{"compound": "TiPtSi2", "space_group": "Pmn2_1, #31", "method": "DFT (PBE)", "lattice constant a [Å]": 3.566, "lattice constant b [Å]": 5.519, "lattice constant c [Å]": 6.310}
{"compound": "Ti2CuAl3", "space_group": "Cm, #8", "method": "DFT (PBE)", "lattice constant a [Å]": 9.108, "lattice constant b [Å]": 3.838, "lattice constant c [Å]": 5.637, "β of the conventional cell [°]": 110.6}
{"compound": "GeSi9", "space_group": "R3m", "system": "As substituting for Si (site 9 of 9), 1 in 36", "method": "DFT-LDA", "lattice constant a [Å]": 3.846, "mean distance from the doped site to its 4 nearest neighbours [Å]": 2.419, "change in volume per atom [%]": 0.028}
{"compound": "Sc2Ge2S5", "system": "chlorine-on-sulfur substitution (next to 3 Sc) in a sheet, 1 in 20", "method": "DFT (PBEsol)", "lattice constant a [Å]": 3.734, "height between the outermost atoms [Å]": 12.06, "mean distance from the doped site to its 3 nearest neighbours [Å]": 2.598, "change in area per atom [%]": 0.250}
{"compound": "In3GaTe2Se2", "space_group": "P3m1, #156", "system": "lead-on-indium substitution (next to 1 In and 3 Se), 1 in 12", "method": "PBE+D3(BJ)", "lattice constant a [Å]": 4.145, "lattice constant c [Å]": 16.74, "mean distance from the doped site to its 4 nearest neighbours [Å]": 2.881, "change in volume per atom [%]": 1.040}
{"compound": "P-AuBr", "system": "selenium-on-bromine substitution, under +1.2% of biaxial strain in the (001) plane, 1 in 16", "method": "PBE+D3(BJ)", "lattice constant a [Å]": 4.256, "lattice constant c [Å]": 12.07, "mean distance from the doped site to its 2 nearest neighbours [Å]": 2.395, "change in volume per atom [%]": -0.654}
{"compound": "TiV3Al2C2", "space_group": "P3m1", "system": "Cd substituting for Al (next to 6 Al and 6 V), 1 in 8", "method": "r2SCAN meta-GGA", "lattice constant a [Å]": 2.930, "lattice constant c [Å]": 13.39, "mean distance from the doped site to its 12 nearest neighbours [Å]": 2.867, "change in volume per atom [%]": 1.519}
{"compound": "SnGeTe2", "space_group": "Pmn2_1, #31", "system": "bismuth-on-tin substitution, 25% Bi", "method": "rVV10", "lattice constant a [Å]": 4.365, "lattice constant b [Å]": 12.31, "lattice constant c [Å]": 4.715, "mean distance from the doped site to its 3 nearest neighbours [Å]": 3.086, "change in volume per atom [%]": -0.898}